{"formula": "MgAg4Zn3", "sg": "Pmm2", "xc": "r²SCAN", "wavelength (dip in reflectance) [nm]": 470, "reflectance (dip in reflectance) [%]": 64}
{"formula": "Zr2RhGa3", "sg": "Cm", "xc": "r²SCAN", "plasma frequency [eV]": 3.22, "rms Fermi velocity [×10⁵ m/s]": 3.45, "resistivity times mean free path [×10⁻¹⁶ Ω m²]": 17.8, "lowest plasma frequency [eV]": 2.82, "highest plasma frequency [eV]": 3.76, "resistivity times mean free path along best axis [×10⁻¹⁶ Ω m²]": 13.5}